First-principles data

crystal  space group  case  method  remark  result
SrIrFeB2  I-4m2  -  DFT-r2SCAN  -  density 7.684 g/cc; mean nearest-neighbor separation 2.299 Å; lattice constant a 3.800 Å; cell parameter along the c axis 10.69 Å; avg. NN distance at the Fe site (4 neighbors) 2.053 Å
AgInCl4  I-4  pressurized to 6 GPa  DFT-HSE06  doubtful: it relaxed to a cell whose proportions differ from the given one's by over 8%; without LO-TO splitting  top zone-centre optical mode 339 cm-1